* LiLa2FeO6 [R-3], Ba_La, 1 in every 8 substituted: r²SCAN (remark: not the ground state) net spin moment of the cell 13 μB, largest spin moment on one atom 2.430 μB
* CuH3NCl [I213], neutral V_N, 48-site supercell: r²SCAN net spin moment of the cell 1 μB, largest spin moment on one atom 0.134 μB
* NaAlPb2O6 [R3], neutral Al-on-Pb antisite (site 2 of 2), 40-atom cell: GGA-PBEsol net spin moment of the cell 1 μB, largest spin moment on one atom 0.172 μB
* AgCuAsO4 [I-4], Pt_Ag, 1 in every 4 substituted: AM05 (remark: doubtful: the moment doesn't fit the electron count, so bands are partly filled on this k-mesh) net spin moment of the cell 1.761 μB, largest spin moment on one atom 0.308 μB
* LiInSi2O6 [C2/c], Pb_In, 1 in every 4 substituted: mBEEF net spin moment of the cell 1 μB, largest spin moment on one atom 0.314 μB
* RbMgIrCl6 [P312], neutral F_i, 27-site supercell: r²SCAN+rVV10 net spin moment of the cell 1 μB, largest spin moment on one atom 0.285 μB
* CuZnP2O7 [C2], As substituting for O (site 1 of 4), 1 in 28: BEEF-vdW net spin moment of the cell 3 μB, largest spin moment on one atom 0.642 μB
* CsVS2O8 [P-3], neutral Vac_O (2-fold site), 36-site supercell: GGA-PBEsol net spin moment of the cell 6 μB, largest spin moment on one atom 1.661 μB